Calculated properties

Calculations on BeLi₂GeSe₄ (space group #82) with AM05 yield a calculated band-gap energy of 1.89 eV.
With HISS, we obtain for Zn₆Au₃Ca₂ (space group #157) an average DOS within approximately ±0.4 eV of the Fermi level of 0.333 states/eV per atom.
Calculations on Fe substituting for Hf (15-fold site) in Hf5Si3 (space group P63/mcm) (1 in 20) with r2SCAN yield a substitution energy E_sub of 2.33 eV.
With r2SCAN+rVV10, we obtain for the neutral yttrium vacancy in In₅NiY₃ (space group #157) (supercell size: 27 atoms) an average DOS within approximately ±0.4 eV of the Fermi level of 0.422 states/eV per atom.
Calculations on CrP₂ (chromium diphosphide) (space group #12) with r2SCAN+rVV10 yield an average DOS within approximately ±0.2 eV of the Fermi level of 0.209 states/eV per atom.
With r2SCAN, we obtain for Zn₅MgSTe₄Se (space group #6) a V/N of 26.6 Å^3/atom.
Calculations on the (110) surface of MgSc3Ru2 (space group P4/mmm) (9.1 Å film) with optPBE-vdW yield a calculated band-gap energy of 0.00 eV.
With r2SCAN, we obtain for the (100) TlSbO₄ surface (space group #65) (3.4-Å-thick slab) a specific surface energy of 2.17 J m⁻².
Calculations on Hf2TiSi2 (space group P4/mbm) with r2SCAN yield a cell length a of 6.800 Å and a c-axis length of 3.700 Å.
Calculations on a (110)-oriented film of Al₄Ga₂Ba (thickness: approx. 9 Å, indexing: ordered cell, substitution: Si for outermost Ga) with PBEsol yield a mean nearest-neighbour distance of 2.665 Å, a thickness d from the bottommost to the topmost atom of 7.228 Å and a substituent–host NN distance in the slab of 2.449 Å.
Calculations on the (100) surface of RuCo2CuAl4 (space group I4/mmm) (5.9 Å film) with r2SCAN yield a specific surface energy of 2.13 J m⁻².
Calculations on an antimony dopant on a vanadium site in V₂Ta Laves phase (space group #227) (site fraction 1/16) with r2SCAN yield a cell length a of 7.155 Å, a doped-site bond distance d_avg, averaged over the 6 nearest neighbours of 2.630 Å and a volumetric strain based on volume per atom of 2.227 %.